Si dangling bond (backed by one Ge, one O and one Si) with Sb in place of the Si near the interface of SiO2 on Si0.5Ge0.5(001) strained to Si, 0.7 angstroms inside the Si0.5Ge0.5 from interface 2
functional: TASK
remark: one site in one model; shallow levels aren't counted
stable charge state q for EF anywhere in the Si0.5Ge0.5 band gap: 0.00 e